Calculated properties

| crystal | system | functional | remark | result |
|---|---|---|---|---|
| low-density amorphous structure of InGaZnO4 at 5.24 grams per cubic centimetre | O atom (neighbours Ga at 1.81 Å (which has 3 O), Ga at 1.94 Å (5 O), In at 2.11 Å (5 O); 4.58 Å from the defect) at an O vacancy holding one H (charge 0; as H on metal; the missing O was bonded to 1 In and 2 Zn; nearest metals Zn at 1.9 Å, In at 2.4 Å, Zn at 2.9 Å, Ga at 3.1 Å and Ga at 3.4 Å) | LAK on r2SCAN geometries | a learned potential made the glass; the structure isn't a minimum in HSE06; this form is never the stable one in HSE06 | net s spin on the atom (in its PAW sphere) 0.004 electrons; net p spin on the atom (in its PAW sphere) 0.056 electrons |
| the reaction Al(N(CH3)2)3I* → Al(N(CH3)2)3* + I* on Al-terminated θ-CuAl2(001) | - | RPBE//rev-vdW-DF2 | this method puts whole depositions too far uphill | reaction energy (each species adsorbed separately) -0.22 eV |
| otherwise H-passivated 4H-SiC(000-1) surface with bilayer-high steps | reaction SiCl4(g) → SiCl3* + Cl* (dissociative adsorption; SiCl3 goes to the C atom and Cl to the Si atom) at an atom of a step's edge and the lower terrace's nearest (bare Si and bare C), 2.62 nm² simulation cell | transition-state theory on rev-vdW-DF2//r2SCAN+rVV10 | r2SCAN+rVV10 missed its lab check on barriers | log10 of the rate of crossing the barrier in s⁻¹ (from the gas at 1 Torr, per free site, 1100 °C) 1.0; log10 of the rate of crossing the barrier in s⁻¹ (from the gas at 1 Torr, per free site, 1350 °C) 1.1; log10 of the rate of crossing the barrier in s⁻¹ (from the gas at 1 Torr, per free site, 1600 °C) 1.2; log10 of the rate constant of crossing the barrier in s⁻¹ (from the adsorbed state, 1100 °C) 10.0 |
| gas-phase dissociative ionization e⁻ + Hdmae → dmae⁺ (rearranged) + H + 2 e⁻ | parent molecule: 2-dimethylaminoethanol, dmae: 2-dimethylaminoethoxyl radical | r2SCAN-D4//ωB97X-D3(BJ) | - | thermochemical threshold energy at 0 K 9.24 eV |